{"formula": "TaCoAl", "sg": "P-62m, hexagonal", "xc": "DFT-r2SCAN", "theoretical Eg^SOC [eV]": 0.00}
{"formula": "MgZr2Ir5B2", "sg": "P4/mbm, tetragonal", "xc": "DFT-r2SCAN", "theoretical Eg^SOC [eV]": 0.00}
{"formula": "La9B3C6I5", "sg": "Pmmn, orthorhombic", "xc": "DFT-r2SCAN", "theoretical Eg^SOC [eV]": 0.00}
{"formula": "Ba3Ir4Zn4", "sg": "I-43m, cubic", "xc": "DFT-r2SCAN", "theoretical Eg^SOC [eV]": 0.00}
{"formula": "Hf2FePdCu2Al2", "sg": "P-4m2, tetragonal", "xc": "DFT-r2SCAN", "theoretical Eg^SOC [eV]": 0.00}
{"formula": "MgTa3B8", "sg": "P6/mmm", "xc": "DFT-r2SCAN", "theoretical Eg^SOC [eV]": 0.00}
{"formula": "Ca3Sc2Bi4", "sg": "C2/m, monoclinic", "xc": "DFT-HSE06", "theoretical Eg^SOC [eV]": 0.00}
{"formula": "Rb4CaU3S12", "sg": "Im-3m, cubic", "xc": "DFT-HSE06", "theoretical Eg^SOC [eV]": 0.82}